Calculated properties

compound, space group, expt., functional, result
Fe₃Ti, "Fm3̄m, cubic", -, DFT-r2SCAN, density 7.19 g/cm³; energy above competing phases 47 meV/atom; cohesive energy 4.79 eV/atom; states at Fermi level 0.66 per eV per atom
Hg₂RbAsBr₂, "Amm2, orthorhombic", -, r²SCAN+rVV10, density 5.91 g/cm³; cohesive energy 2.15 eV/atom
HgLaKSe₃, "R3m, rhombohedral", -, r²SCAN+rVV10, density 5.52 g/cm³; cohesive energy 3.77 eV/atom
1H-CaAlSi, P-6m2, -, r²SCAN+rVV10, density 2.38 g/cm³; energy above competing phases -3 meV/atom; cohesive energy 4.04 eV/atom; states at Fermi level 0.32 per eV per atom
bismuth oxide iodide, "R3̄m, rhombohedral", BiOI (P4/nmm): density 7.922 g/cm³, r²SCAN+rVV10, density 7.67 g/cm³; cohesive energy 3.25 eV/atom
BaPb2, P-3m1, -, r²SCAN+rVV10, density 8.23 g/cm³; energy above competing phases -20 meV/atom; cohesive energy 3.45 eV/atom; states at Fermi level 0.02 per eV per atom
trisodium dithiophosphate, "P2₁/c, monoclinic", -, DFT-r2SCAN, density 2.26 g/cm³; energy above competing phases 6 meV/atom; cohesive energy 4.01 eV/atom
ZrZnLi₂O₄, "I4̄m2, tetragonal", -, DFT-r2SCAN, density 4.91 g/cm³; energy above competing phases 46 meV/atom; cohesive energy 5.29 eV/atom
RbCsF₂, "Fm3̄m, cubic", -, DFT-r2SCAN, density 4.90 g/cm³; energy above competing phases 75 meV/atom; cohesive energy 3.58 eV/atom
titanyl hydroxide, "Ima2, orthorhombic", -, r²SCAN+D4, density 3.14 g/cm³; energy above competing phases 61 meV/atom
α-LiNH2, I-4, density 1.178 g/cm³ (tetragonal), DFT-r2SCAN, density 1.22 g/cm³; energy above competing phases -80 meV/atom; cohesive energy 3.32 eV/atom
BaSbO3, P-1, -, DFT-r2SCAN, density 6.56 g/cm³; energy above competing phases 63 meV/atom; cohesive energy 4.83 eV/atom